[DFT-PBE] PbSnSeTe (R3m, #160), (0001)-plane biaxial strain: -1.2%: mean atomic volume = 30.9 Å³/atom
[DFT-PBEsol] CaSn2Sb2 (I4/mmm, #139), at p = 4 GPa: N(E) within ~0.2 eV of E_F = 0.461 states/eV per atom
[PBE0] HfTi3O8 (P-42m, #111): computed E_g^dir = 4.932 eV
[DFT-PBEsol] Ga3AlO6 (Cm, #8), uniaxially strained by -2% along [010]: maximum first-shell Al–neighbour separation r_max = 1.997 angstrom, mean lateral strain ε_lat = 0.513 %
[DFT (r2SCAN)] RuRhGa2 (P4/mmm, #123) (remark: doubtful: it includes the strain energy of another functional's geometry): formation energy from the elements = -0.58 eV per atom
[rVV10+U] cubic potassium hexafluoromanganate(IV): highest spin magnetic moment among all atomic sites = 2.896 Bohr magnetons
[DFT-PBE] K4CrPtF12 (R-3m, #166), +1.5% biaxial strain parallel to (0001), zero out-of-plane strain: highest spin magnetic moment among all atomic sites = 1.606 Bohr magnetons, strain energy E_s = 0.852 meV per atom, average in-plane stress (tensile positive) = 0.512 GPa
[HSE06@PBE] Ba2ZrPbO6 (P4/mmm, #123): computed E_g^dir = 1.843 eV